With HSE06 hybrid DFT, we obtain for C_{B} (9-fold site) in Nb₂HfB₄ (Immm) (1 out of 20) a substitution energy of 1.84 eV.
With DFT-LDA, we obtain for Ir_{Ge} in GeAs₂Te₄ (R3̄m) (1 out of 4) (remark: doubtful: it includes the strain energy of another functional's geometry) a substitution energy of 0.97 eV.
Calculations on La_{Ba} in Zn₅Ba (Cmcm) (1 out of 4) with AM05 (remark: doubtful: it includes the strain energy of another functional's geometry) yield a substitution energy of -0.37 eV.
Calculations on In_{Sn} in SnAuSb₂ (I4̄2d) (1 out of 8) with MACE-MPA-0 (machine-learned potential) yield a substitution energy of -0.04 eV.
With MACE-MPA-0 (machine-learned potential), we obtain for Al_{Ga} in GaAuZr₆ (Pm3̄) (1 out of 4) a substitution energy of 0.21 eV.
Calculations on Ta_{Nb} (site 2 of 2) in SnNb₃S₆ (P6₃22) (1 out of 12) with MACE-MPA-0 (machine-learned potential) yield a substitution energy of -0.01 eV.
Calculations on Na_{Ca} (14-fold site) in In₂Au₃PdCa₂ (P3m1) (1 out of 8) with DFT (PBEsol) yield a substitution energy of 1.56 eV.
Calculations on Ge_{Sb} in Ba₂HgSbBi (Cmc2₁) (1 out of 6) with r2SCAN+rVV10 (remark: doubtful: it includes the strain energy of another functional's geometry) yield a substitution energy of 1.52 eV.
Calculations on N_{B} in AlB2-type MoB₂ (1 out of 16) with BEEF-vdW yield a substitution energy of 2.50 eV.
Calculations on Sb_{Te} (site 2 of 5) in Sn₈Pb₂Se₅Te₅ (P1) (1 out of 10) with MACE-MPA-0 (machine-learned potential) yield a substitution energy of 0.74 eV.
With DFT (PBEsol), we obtain for Mn_{Co} (site 1 of 2) in G-phase Al₁₆Co₇Ti₆ (1 out of 7) a substitution energy of 1.55 eV.
With r2SCAN+rVV10, we obtain for Cu_{Sn} in Sn₂La₂O₇ pyrochlore (1 out of 8) (remark: doubtful: it includes the strain energy of another functional's geometry) a substitution energy of 6.18 eV.